Simulation summary

Q: What does DD-RSH-CAM give for Rh on Zr's site in ZrO2 [Pca21]?
A: The lowest stable charge is -3 e.

Q: What does DD-RSH-CAM give for Mg on the Mo site (Mg_Mo) in 3R-molybdenum disulfide [R3m] (remark: a charge may not be stable)?
A: The lowest stable charge is -3 e.

Task: estimate the HSE06 hybrid DFT result for a Zn interstitial defect (Zn_i) in aluminum antimonide (AlSb) (remark: a lower state may be missing; this method missed its lab check).
Answer: lowest stable charge 0.00 e

Q: What does r²SCAN with HSE06 band edges give for H on the F site (H_F) in alpha-calcium fluoride (remark: a charge may not be stable; a further charge may be stable)?
A: The lowest stable charge is -2 e.

Q: What does r²SCAN with HSE06 band edges give for Mo on the Ga site (Mo_Ga) in GaAl7N8 [Cm] (ordered alloy) (remark: a charge may not be stable)?
A: The lowest stable charge is -2 e.

Task: estimate the r²SCAN with HSE06 band edges result for Ir on the Si site (Ir_Si) in 4H-silicon carbide [P63mc] (site 2b, first coordination shell 4 × C, average site–C distance 1.89 Å) (remark: a charge may not be stable).
Answer: lowest stable charge -2 e

Q: What does HSE06 hybrid DFT give for a Ru interstitial defect (Ru_i) in disilicon dinitride oxide (Si2ON2) [Cmc21] (remark: a lower state may be missing; a charge may not be stable; the carriers may be the host's own; this method missed its lab check)?
A: The lowest stable charge is -3 e.

Q: What does HSE06 hybrid DFT give for a Ta interstitial defect (Ta_i) in In3AlAs4 [P-43m] (ordered alloy) (remark: a lower state may be missing; a further charge may be stable; this method missed its lab check)?
A: The lowest stable charge is 0.00 e.

Q: What does r²SCAN with HSE06 band edges give for Rh on the Zn site (Rh_Zn) in zinc oxide (ZnO)?
A: The lowest stable charge is 0.00 e.

Q: What does DD-RSH-CAM give for Pt on the Al site (Pt_Al) in alpha-alumina (remark: a further charge may be stable)?
A: The lowest stable charge is -3 e.

Q: What does r²SCAN with HSE06 band edges give for As on Cd's site in zinc-blende CdS [F-43m] (remark: a further charge may be stable)?
A: The lowest stable charge is 0.00 e.

Task: estimate the DD-RSH-CAM result for a Si interstitial defect (Si_i) in zincblende aluminum phosphide (remark: a lower state may be missing; this method missed its lab check).
Answer: lowest stable charge 0.00 e

Q: What does HSE06 hybrid DFT give for an Al interstitial defect (Al_i) in h-boron nitride [P63/mmc] (remark: a lower state may be missing; a charge may not be stable; a further charge may be stable; this method missed its lab check)?
A: The lowest stable charge is -1 e.

Task: estimate the HSE06 hybrid DFT result for Nb on the In site (Nb_In) in indium arsenide (InAs) (remark: this method missed its lab check).
Answer: lowest stable charge 0.00 e

Task: estimate the DD-RSH-CAM result for a C interstitial defect (C_i) in wurtzite cadmium selenide [P63mc] (remark: a lower state may be missing; a further charge may be stable; this method missed its lab check).
Answer: lowest stable charge 0.00 e

Task: estimate the HSE06 hybrid DFT result for N on the Se site (N_Se) in α-germanium selenide [Pnma] (remark: not checked against measurements).
Answer: lowest stable charge -1 e

Task: estimate the DD-RSH-CAM result for a B interstitial defect (B_i) in CdI2-type hafnium disulfide (remark: a lower state may be missing; this method missed its lab check).
Answer: lowest stable charge 0.00 e

Q: What does DD-RSH-CAM give for a C interstitial defect (C_i) in alpha-aluminum fluoride (remark: a lower state may be missing; a further charge may be stable; this method missed its lab check)?
A: The lowest stable charge is -2 e.

Q: What does DD-RSH-CAM give for Er on the Zr site (Er_Zr) in zircon (ZrSiO4) (remark: a lower state may be missing; a further charge may be stable; this method missed its lab check)?
A: The lowest stable charge is -1 e.

Q: What does HSE06 hybrid DFT give for substitutional Pd (Pd_C) in diamond (carbon) (remark: a charge may not be stable)?
A: The lowest stable charge is -2 e.

Task: estimate the DD-RSH-CAM result for Zr on the Sc site (Zr_Sc) in ScAl7N8 [Cm] (ordered alloy) (remark: a lower state may be missing; a charge may not be stable; a further charge may be stable; this method missed its lab check).
Answer: lowest stable charge -1 e

Task: estimate the DD-RSH-CAM result for Br on the O site (Br_O) in monoclinic gallium oxide (at the 4i position with 3 Ga nearest neighbours at 1.91 Å on average) (remark: a further charge may be stable; this method missed its lab check).
Answer: lowest stable charge 0.00 e

Q: What does DD-RSH-CAM give for Pd on the In site (Pd_In) in indium phosphide (InP) (remark: a charge may not be stable)?
A: The lowest stable charge is -2 e.

Q: What does DD-RSH-CAM give for an As interstitial defect (As_i) in PZT 50/50 (Pb2ZrTiO6) [R3m] (remark: a lower state may be missing; the guest may have taken a host atom's site; a further charge may be stable; this method missed its lab check)?
A: The lowest stable charge is -3 e.

Task: estimate the r²SCAN with HSE06 band edges result for interstitial Au in diamond-cubic Ge [Fd-3m] (remark: a lower state may be missing; the guest may have taken a host atom's site; this method missed its lab check).
Answer: lowest stable charge -1 e

Q: What does DD-RSH-CAM give for Zr on the Y site (Zr_Y) in YAG (YAG) (remark: the carriers may be the host's own; a charge may not be stable; this method missed its lab check)?
A: The lowest stable charge is -1 e.

Q: What does HSE06 hybrid DFT give for P on Mo's site in 2H-MoTe2 [P63/mmc] (remark: a charge may not be stable; this method missed its lab check)?
A: The lowest stable charge is -2 e.

Q: What does DD-RSH-CAM give for interstitial Co in cubic SrTiO3 [Pm-3m] (remark: a lower state may be missing; a further charge may be stable; this method missed its lab check)?
A: The lowest stable charge is 0.00 e.

Q: What does r²SCAN+rVV10 with HSE06 band edges give for a Ru interstitial defect (Ru_i) in GeAsSe [Pnna] (remark: a lower state may be missing; a charge may not be stable; a further charge may be stable)?
A: The lowest stable charge is -3 e.

Task: estimate the DD-RSH-CAM result for B on the F site (B_F) in rhombohedral yttrium oxyfluoride [R-3m] (remark: the carriers may be the host's own; a charge may not be stable).
Answer: lowest stable charge -4 e

Task: estimate the r²SCAN with HSE06 band edges result for Si on the O site (Si_O) in monoclinic hafnium oxide (substitutional on Wyckoff letter e (multiplicity 4), CN(Hf) = 3, CN(O) = 1, overall mean neighbour distance 2.19 Å) (remark: a charge may not be stable; a further charge may be stable).
Answer: lowest stable charge -4 e

Q: What does HSE06 hybrid DFT give for a Mo interstitial defect (Mo_i) in quartz-type germanium dioxide (remark: a lower state may be missing; this method missed its lab check)?
A: The lowest stable charge is -2 e.